Computed values

BaNiSe₂ in R3̄m, No. 166, neutral nickel vacancy (VNi), 32-atom cell, from the pure elements
functional: DFT-PBEsol
formation energy: 0.81 eV

ordered Mo₀.₅W₀.₅Te₂ in P6̄m2, No. 187, neutral tellurium vacancy (VTe) (next to 3 W), 24-atom cell, from the pure elements
functional: PET-OMat-S (machine-learned potential)
remark: doubtful: it includes the strain energy of another functional's geometry
formation energy: 2.68 eV

CuIn₂LiSe₄ in I4̄, No. 82, neutral selenium vacancy (VSe), 32-atom cell, from the pure elements
functional: PET-OMat-S (machine-learned potential)
formation energy: 1.93 eV

O₃SSr in P2₁/m, No. 11, neutral lithium at an interstitial site (Liᵢ), 30-atom cell, from the pure elements
functional: SevenNet-0+D3(BJ) (machine-learned potential)
formation energy: -0.89 eV

Al₁₂NbTa₂W in Pmmm, No. 47, neutral aluminum vacancy (VAl) (site 2 of 6), 32-atom cell, from the pure elements
functional: PET-OMat-S (machine-learned potential)
formation energy: 1.74 eV

ZnO in Imm2, neutral O vacancy, under -4.5% of biaxial strain in the (110) plane, 32-atom cell, O-rich
functional: DFT-PBEsol
formation energy: 3.34 eV

gray antimony (Sb), neutral carbon at an interstitial site (Cᵢ), 32-atom cell, from the pure elements
functional: PBE+D3(BJ)
remark: doubtful: it includes the strain energy of another functional's geometry
formation energy: 4.04 eV

Al₆MoTi in C2/m, No. 12, neutral nitrogen at an interstitial site (Nᵢ), 24-atom cell, from the pure elements
functional: AM05
remark: doubtful: it includes the strain energy of another functional's geometry
formation energy: 0.16 eV

ordered Si₀.₅Ge₀.₅ in Cm, No. 8, neutral silicon antisite on the germanium site (SiGe) (site 1 of 6), 36-atom cell, Si-rich
functional: PET-OMat-S (machine-learned potential)
formation energy: 0.23 eV

phenacite-type Ge₃N₄, neutral hydrogen at an interstitial site (Hᵢ), 28-atom cell, N-rich
functional: MACE-MPA-0 (machine-learned potential)
formation energy: -0.22 eV

Sb₂Se₂Te in R3m, No. 160, neutral antimony vacancy (VSb) (next to 3 Se and 3 Te), 35-atom cell, from the pure elements
functional: PET-OMAD-S (machine-learned potential)
remark: doubtful: it includes the strain energy of another functional's geometry
formation energy: 1.45 eV

HfS₂Se₂W in P3m1, No. 156, neutral sulfur antisite on the selenium site (SSe) (next to 3 W), 24-atom cell, from the pure elements
functional: MACE-MPA-0 (machine-learned potential)
remark: doubtful: it includes the strain energy of another functional's geometry
formation energy: -0.16 eV

B₄NbW in P6̄m2, No. 187, neutral boron vacancy (VB) (site 2 of 6), 48-atom cell, from the pure elements
functional: DFT-PBE
formation energy: 2.86 eV

InS₃Sc in P6₃/mmc, No. 194, neutral native indium interstitial (Inᵢ), 30-atom cell, from the pure elements
functional: DFT-PBE
remark: doubtful
formation energy: 0.99 eV

CoNiSi₄ in Pmmn, No. 59, neutral nickel vacancy (VNi), 24-atom cell, from the pure elements
functional: PET-OMat-S (machine-learned potential)
formation energy: 2.34 eV

ilmenite-type O₃TiZn, neutral native oxygen interstitial (Oᵢ), 40-atom cell, from the pure elements
functional: DFT-PBE
remark: doubtful: it includes the strain energy of another functional's geometry
formation energy: 2.15 eV

BaPt₂S₃ in P4₁2₁2, No. 92, neutral barium vacancy (VBa), 24-atom cell, from the pure elements
functional: SevenNet-l3i5+D3(BJ) (machine-learned potential)
formation energy: 5.70 eV

Ge₁₁Si in P3m1, No. 156, neutral silicon antisite on the germanium site (SiGe) (site 7 of 11), 36-atom cell, Ge-rich
functional: DFT-PBE
remark: doubtful: it includes the strain energy of another functional's geometry
formation energy: -0.23 eV

Ga2SeS, neutral Ga-on-Se antisite in a sheet, 36-atom cell, from the pure elements
functional: PET-OMat-S (machine-learned potential)
formation energy: 3.04 eV

ordered Ga₀.₂₅Al₀.₇₅N in P3m1, No. 156, neutral gallium antisite on the aluminum site (GaAl) (site 1 of 3), under +3% of biaxial strain in the (0001) plane, 32-atom cell, from the pure elements
functional: DFT (LDA)
remark: doubtful: it includes the strain energy of another functional's geometry
formation energy: 1.83 eV

ordered AlAs₀.₅Sb₀.₅ in R3m, No. 160, neutral aluminum vacancy (VAl) (next to 1 As and 3 Sb), 28-atom cell, from the pure elements
functional: DFT-r2SCAN
remark: doubtful: it includes the strain energy of another functional's geometry
formation energy: 2.99 eV

ordered W₀.₅Mo₀.₅S₁.₅Se₀.₅ in R3m, No. 160, neutral selenium vacancy (VSe), 24-atom cell, from the pure elements
functional: DFT-PBE
remark: doubtful: it includes the strain energy of another functional's geometry
formation energy: 2.35 eV

Al₄C₅HfZr in R3m, No. 160, neutral native carbon interstitial (Cᵢ), 33-atom cell, from the pure elements
functional: SevenNet-0 (machine-learned potential)
formation energy: 1.98 eV

AlNbO4 in I-4m2, neutral Al-on-Nb antisite, 30-atom cell, from the pure elements
functional: DFT-PBEsol
formation energy: 3.74 eV

CaCuO₂ in P4/mmm, No. 123, neutral copper vacancy (VCu), 32-atom cell, from the pure elements
functional: DFT-PBEsol
remark: doubtful
formation energy: 1.33 eV

AgCsF₃ in I4/mcm, No. 140, neutral silver vacancy (VAg), 30-atom cell, from the pure elements
functional: DFT (LDA)
remark: doubtful: it includes the strain energy of another functional's geometry
formation energy: 1.77 eV

Cd2HgZnTe4 in P3m1, neutral Cd-on-Zn antisite, 32-atom cell, from the pure elements
functional: DFT-r2SCAN
formation energy: -0.14 eV

Ni₂Pd in P3̄m1, No. 164, neutral palladium vacancy (VPd), 27-atom cell, Ni-rich
functional: DFT-PBEsol
formation energy: 1.61 eV

ordered Ge₀.₃₇₅Si₀.₆₂₅ in R3m, No. 160, neutral silicon vacancy (VSi) (site 5 of 5), 32-atom cell, Si-rich
functional: PET-OMat-S (machine-learned potential)
formation energy: 3.20 eV

CN₂Ta₆ in P312, No. 149, neutral nitrogen vacancy (VN) (site 1 of 2), 27-atom cell, from the pure elements
functional: SevenNet-l3i5 (machine-learned potential)
formation energy: 2.76 eV

AgGeLa₃S₇ in P6₃, No. 173, neutral lanthanum vacancy (VLa), 24-atom cell, from the pure elements
functional: DFT-PBEsol
remark: doubtful: it includes the strain energy of another functional's geometry
formation energy: 8.41 eV

Cd4Hg2SSe5 in Cm, neutral Cd vacancy (site 3 of 4), 36-atom cell, from the pure elements
functional: DFT-r2SCAN
formation energy: 3.65 eV